Simulation summary

Formula, Symmetry, Method, Result
B2InRh5Y2, No. 127, DFT-r2SCAN, Y 4d orbital occupancy per atom 2.0; band center ε_4d − E_F of occupied Y states -3.10 eV; Rh 4d orbital occupancy per atom 8.3; band center ε_4d − E_F of occupied Rh states -2.87 eV; In 5s orbital occupancy per atom 1.0; band center ε_5s − E_F of occupied In states -6.50 eV
Ag5Ca2Ga3, No. 36, DFT-r2SCAN, Ag 4d orbital occupancy per atom 9.8; band center ε_4d − E_F of occupied Ag states -5.13 eV; Ga 4s orbital occupancy per atom 1.5; band center ε_4s − E_F of occupied Ga states -6.26 eV; Ga 4p orbital occupancy per atom 2.8; band center ε_4p − E_F of occupied Ga states -2.45 eV
Nb5PdRu6, No. 71, DFT-r2SCAN, calculated E_g 0.0 eV
Rb2CdCrCl6, I4/mmm, r2SCAN+SOC, anisotropy constant K 0.20 MJ/m³; magnetocrystalline anisotropy (MCA) 0.34 meV per magnetic atom; spin magnetisation 0.18 T
CrHfTa, No. 74, DFT-r2SCAN, maximum spin moment within an atomic sphere 2.17 Bohr magnetons; mean spin splitting ⟨ΔE_s⟩ of the filled bands (topmost 1 eV) 0.145 eV; avg. spin splitting (CBM to CBM + 1 eV) 0.14 eV; maximum spin polarisation of the current 22 %; ΔE (lowest non-altermagnetic order minus lowest altermagnetic order) 7.3 meV per magnetic atom
Hf3GeC2, P63/mmc, DFT-r2SCAN, band center ε_2p − E_F of occupied C states -3.64 eV
CuHfIr, No. 63, DFT-r2SCAN, "lightness (L*) 78; a* 3; CIELAB b* (+ yellow, − blue) 7; chroma in the CIE L*a*b* colour space 7"
AmLa3Li2O12Sb2, No. 1, DFT-r2SCAN, minimum Sb–O interatomic distance 1.98 Å; minimum Li–O interatomic distance 2.08 Å; minimum Am–O interatomic distance 2.34 Å; minimum La–O interatomic distance 2.41 Å
Pt3Rh7, No. 12, DFT-r2SCAN, elastic constant C46 1.8 GPa
RbMnPdCl6, Cm, r2SCAN+U+rVV10, minimum Pd–Cl interatomic distance 2.30 Å; minimum Mn–Cl interatomic distance 2.34 Å; minimum Rb–Cl interatomic distance 3.45 Å
CoZn2Zr, No. 63, DFT-r2SCAN, DOS at the Fermi level 0.70 per eV per atom
AuBa4P2, No. 74, r2SCAN+rVV10, mean Bader atomic volume of barium 36.0 Å^3; mean Bader atomic volume of gold 47.2 Å^3; mean Bader atomic volume of phosphorus 43.7 Å^3
Bi4Hf3Ni4, No. 121, DFT-r2SCAN, "hole effective mass m_h* in the (001) plane 0.46 m₀; m*_h,∥c 4.7 m₀"
Ir3La2Ta, No. 166, DFT-r2SCAN, Re ε_r at 633 nm wavelength 6.8; dielectric loss factor ε″ at 633 nm wavelength 23
AlBiHf2Pd2, No. 122, DFT-r2SCAN, "hole effective mass m_h* in the (001) plane 0.82 m₀; m*_h,∥c 0.85 m₀"
LaMg2Ga6, Immm, DFT-r2SCAN, atomic volume 20 A^3/atom